Within HSE06 on r2SCAN geometries, an In atom (bonded to 5 O; 3.20 Å from the defect) at interstitial H (charge +1; as a hydroxyl; nearest metals Ga at 2.4 Å, Ga at 2.6 Å, Zn at 2.7 Å, Zn at 2.9 Å and In at 3.2 Å) in low-density amorphous structure of InGaZnO₄ at 4.75 grams per cubic centimetre (remark: such values missed their lab check, which had only other elements; a learned potential made the glass) is found to have a nuclear quadrupole interaction constant C_Q(¹¹⁵In) of 129 MHz.